Computed values

r2SCAN+U shifted to the HSE06 gap gives CrAlZnO$_4$ (Imma) a refractive index at long wavelengths of 1.91, an electronic permittivity of 3.63, a refractive index at 589 nm of 1.94, a birefringence at long wavelengths of 0.049, a birefringence at 589 nm of 0.053 and a Abbe number of 44.